Computed values

r2SCAN predicts that CoPt6Zn (space group #123) has a C11 of 323 GPa, a C12 of 202 GPa, a C13 of 200 GPa, a C33 of 320 GPa, a C44 of 99.6 GPa and a C66 of 104 GPa.
r2SCAN gives Al8SrY3 (space group #160) a C11 of 150 GPa, a C12 of 38.3 GPa, a C13 of 39.2 GPa, a C33 of 146 GPa, a C44 of 60.3 GPa and a C14 of 6.0 GPa.
r2SCAN predicts that Pd2Pt5Sc (space group #139) has a C11 of 290 GPa, a C12 of 191 GPa, a C13 of 176 GPa, a C33 of 294 GPa, a C44 of 91.8 GPa and a C66 of 103 GPa.
r2SCAN predicts that Ir2MgZn (space group #12) has a C44 of 118 GPa, a C55 of 82.3 GPa, a C66 of 52.9 GPa, a C15 of 23.0 GPa, a C25 of 42.8 GPa and a C35 of -42.4 GPa.
r2SCAN predicts that CuNb3Se6 (space group #193) has a C11 of 162 GPa, a C12 of 59.3 GPa, a C13 of 31.4 GPa, a C33 of 94.5 GPa and a C44 of 24.0 GPa.
r²SCAN+rVV10 gives PdSr3 (space group #63) a C44 of 6.9 GPa, a C55 of 14.0 GPa and a C66 of 12.9 GPa.
r2SCAN predicts that CrH2 (space group #139) has a C11 of 183 GPa, a C12 of 74.6 GPa, a C13 of 44.2 GPa, a C33 of 207 GPa, a C44 of 55.9 GPa and a C66 of 68.2 GPa.
r²SCAN+rVV10 predicts that Ag2HgSSe3Sn (space group #8) has a C11 of 66.8 GPa, a C12 of 25.7 GPa, a C13 of 38.8 GPa, a C22 of 57.8 GPa, a C23 of 33.9 GPa and a C33 of 50.6 GPa.